DFT results

With r²SCAN, we obtain for Cs$_{2}$TeCl$_{4}$Br$_{2}$ (I4/mmm) a mean atomic volume of 34.3 Å3/atom.
Calculations on TaNb$_{2}$Co$_{2}$Al$_{7}$ (Cm) with PBEsol yield a mean atomic volume of 14.7 Å3/atom.